Simulation summary

| Crystal | Case | Functional | Shortest bond from adsorbate O to surface Ir [Å] | Largest change in O-H bond length on adsorption [Å] |
|---|---|---|---|---|
| H2O on Ir(111) precovered with 0.25 ML O in fcc sites, (2×2) cell | coverage 0.98 per nm², intact | r²SCAN+rVV10 | 2.23 | 0.010 |